DFT results

With r2SCAN-D4//ωB97X-D3(BJ), we obtain for the gas-phase dissociative ionization e⁻ + NbFCl3 → NbCl3 + F⁺ + 2 e⁻ (remark: not checked against measurements) a thermochemical threshold energy at 0 K of 23.22 eV.

Calculations on gaseous Ge(allyl)Cl3 (name: (allyl)trichlorogermane) with ωB97X-D3(BJ) yield a Hirshfeld charge on the Ge atom of 0.43 e, a Hirshfeld charge on the allyl ligand of -0.02 e and a Hirshfeld charge on each Cl atom of -0.13 e.

With PBEsol on rescaled r2SCAN geometries, we obtain for the bound H–vacancy pair, with the vacancy on the C site, in CTa2 (P-3m1, #164) (H coordinated by 6 Ta, vacancy formation energy included, H referenced to H2 gas and removed C to elemental C) (remark: not checked against measurements) a solution energy (without zero-point energy) of 2.60 eV and a solution energy (with zero-point energy from r2SCAN) of 2.59 eV.

With RPBE//rev-vdW-DF2, we obtain for the reaction IrCp(CO)2(g) + 2 Al(CH3)3(g) → IrAl(s) + Al(CH3)2Cp(g) + C2H4(g) + 2 CO(g) + 2 CH4(g) (remark: this method missed its lab check, putting depositions too far uphill) an electronic reaction energy of -1.07 eV, a reaction free energy with each gas at 1 bar (200 °C) of -2.66 eV, a reaction free energy with each gas at 1 bar (300 °C) of -2.98 eV and a reaction free energy with each gas at 1 bar (400 °C) of -3.28 eV.

Calculations on the unimolecular dissociation pathway W(NH2)2⁻ → NH2⁻ + W(NH2) in vacuum with ωB97M-V//ωB97X-D3(BJ) (remark: not checked against measurements; a ground state's spin is unsure) yield a dissociation energy at 0 K of 4.00 eV.

With PBE0-D3(BJ)//ωB97X-D3(BJ), we obtain for gaseous InMe2(acac) (name: (acetylacetonato)dimethylindium) (remark: not checked against measurements) a vertical ionization energy of 8.14 eV, an adiabatic ionization energy of 7.81 eV, an adiabatic electron affinity of 0.25 eV and an anion vertical detachment energy of 0.67 eV.

Calculations on the ledge along [1-10] on the (110)-oriented surface of MoSi2 (C11b structure, unreconstructed, one layer high, from the vicinal (1 1 -1) surface with terraces 7.8 Å wide, lowest-energy edge termination in PBEsol at midway chemical potentials, whose least coordinated atom is Si with 5 neighbours, with 1 more Si atom per period than the crystal and its terraces would have, for the Si atom with 7 neighbours within 3.13 Å) with DFT-PBEsol yield an outward displacement from the bulk site (normal to the vicinal surface) of -0.06 Å and a mean change in its bond lengths from the bulk of -1.5 %.

With B3LYP-D4/C-PCM, we obtain for the aqueous oxidation of the Si-Ge bond of Si(GeH3)(OH)2-GeH3 (a cluster model of SiGe) by H2O2 with F⁻ (3 further explicit waters, etchant at 1 mol/L, its parts already together, multistep oxidation) (remark: this method missed its lab check; ωB97M-V's barriers for Ge and SiGe are far above those from measured etch rates) a Gibbs energy rise at 25 °C (between the two points that set ωB97M-V's barrier) of 32.3 kJ/mol.

With optB88-vdW//rev-vdW-DF2, we obtain for Ni(iPr-amd)2 adsorbed on Al/Ni-terminated NiAl(110) (iPr-amd: N,N'-diisopropylacetamidinate) (remark: the same calculation in rev-vdW-DF2 missed its lab check on binding energies) a harmonic free energy of adsorption at 10 Pa (200 °C) of -0.65 eV, a harmonic free energy of adsorption at 10 Pa (300 °C) of -0.29 eV and a harmonic free energy of adsorption at 10 Pa (400 °C) of 0.06 eV.

Calculations on thermal ALD of Ni2Si on Ni-terminated δ-Ni2Si(100) (axes b < a < c) from Ni(iPr-dad)2, then SiHCl3, then H2 (doses: 10 Pa for 2 s then 100 Pa for 10 s then 100 Pa for 10 s, with 5 s purges, iPr-dad: 1,4-diisopropyl-1,4-diazabutadiene) with a mean-field microkinetic model on r2SCAN+rVV10//rev-vdW-DF2 (worse than guessing on published processes) (remark: this model missed its lab check; growth from the precursor alone may be false; the model has no sink for the precursor's carbon, so any that stays limits growth; some by-products' volatility is assumed; self-limited growth, off the film's composition, with solid Si3N4 favoured) yield a net Ni growth per cycle (200 °C) of 0.23 atoms/nm² and a net Si growth per cycle (200 °C) of 0.22 atoms/nm².

Calculations on an additional Zn atom in organosilicate glass (SiCOH) with a 25% fraction of CH2 bridging groups (in charge state +1, EF = (E_VBM + E_CBM)/2, averaged over the most favourable site per cell) with r2SCAN+rVV10 on r2SCAN geometries (remark: not checked against measurements; the glass is a bond-switching model) yield a solution energy (against bulk Zn) of 2.63 eV and a solution energy (against a free Zn atom) of 0.95 eV.

With RPBE//rev-vdW-DF2, we obtain for WO2Br* dissociation to WOBr* + O* at the (110) surface of tungsten (remark: this method puts whole depositions too far uphill) a reaction energy (each species adsorbed separately) of -0.84 eV.

With r2SCAN+rVV10, we obtain for trimethylgallium adsorbed on a full inhibitor layer of aniline (bound by aniline → C6H6N* + ½ H2; 2.6 per nm²) on bare molybdenum(110) (1.54 nm² supercell) a shortest distance from the molecule's Ga to an inhibitor's C of 2.69 Å, a height of the precursor's Ga above the undisturbed layer's top heavy atom of 2.5 Å and a net Bader charge of the adsorbed molecule of -0.05 e.

With r2SCAN-D4//PBE0-D3(BJ), we obtain for the gas-phase reaction MnCp2 + HF → MnCpF + CpH (remark: not checked against measurements; the saddle lies below the separated products; a ground state's spin is unsure; the reactants first form a complex; the barrier from the reactants' complex may be much higher) an activation enthalpy at 298 K (one step, from separated reactants) of -27.3 kJ/mol.

With r2SCAN molecular dynamics, we obtain for one impact of a neutral 4 eV Xe atom on bare Pt(111) (incident at 45° from the normal, on a line that passes 1.59 Å from Pt at the top and 1.69 Å from Pt at the top, slab at 0 K) (remark: not checked against measurements; one trajectory, not a mean) a kinetic energy of the reflected Xe of 2.34 eV, a share of its energy that the reflected Xe keeps of 58.6 %, an exit angle of the reflected Xe (from the normal) of 55 degrees and a scattering angle of the reflected Xe (from its incident direction) of 81 degrees.

Calculations on the reaction MoO2Cl2 → MoO2Cl* + Cl* at a full inhibitor layer of (dimethylamino)trimethylsilane (bound by SiMe3(NMe2) + H* → SiC3H9* + C2H7N; 2.5 per nm²) on amorphous HfO2 surface with an OH density of 6.7 nm⁻² (1.19 nm² supercell) with HSE06-D3(BJ)//r2SCAN+rVV10 (remark: not checked against measurements; one patch of a glass that a learned potential made) yield a transition-state energy (relative to the separated reactants) of -0.12 eV, an activation barrier (from the adsorbed state) of 1.31 eV and a shift of the transition-state energy by the inhibitor (inhibited less uninhibited surface, each at its best site) of 1.72 eV.